{"formula": "RbZrCl5", "sg": "#12", "xc": "HSE06", "theoretical direct band gap [eV]": 4.16}
{"formula": "TaNb2O3", "sg": "P-62m", "xc": "r2SCAN", "formation energy per atom [eV atom⁻¹]": -1.76}
{"formula": "Th2AsO5F", "sg": "#2", "xc": "r²SCAN+rVV10", "formation energy per atom [eV atom⁻¹]": -3.42}
{"formula": "bismuth sulfoiodide (BiSI)", "sg": "#12", "xc": "rev-vdW-DF2", "magnetic moment [μB/atom]": 0.00}
{"formula": "TaRhZn", "sg": "P4/mmm", "xc": "a learned potential, which relaxed it where DFT didn't", "MLIP-relaxed volume [Å^3/atom]": 15.09, "formation energy of the structure optimised solely with a machine-learnt potential [eV atom⁻¹]": -0.332, "energy above hull after MLIP-only relaxation [meV per atom]": 129}
{"formula": "BaTlSn4", "sg": "#191", "xc": "r2SCAN", "density ρ [g/cm3]": 7.29, "E_hull (compound itself excluded from the hull) [meV per atom]": 58, "E_coh [eV atom⁻¹]": 3.15, "Fermi-level density of states [per eV per atom]": 0.44}
{"formula": "SnGe2O6", "sg": "#162", "case": "temperature: 300, carriers: electrons, doping: 19", "xc": "r²SCAN's bands with HSE06's correction to the gap (with spin-orbit coupling)", "theoretical band-gap energy (incl. SOC) [eV]": 3.54}
{"formula": "CaBiO2I", "sg": "#63", "xc": "HSE06", "theoretical band-gap energy [eV]": 3.78}